triclinic SnAg2GeSi2P6 (P1, no. 1) (P1 chemical order, 43% hetero-pairs) was studied in PET-MAD-S 1.6 (machine-learned potential), where its E − E(P1 order, 71% unlike pairs) equals -2.436 meV/atom.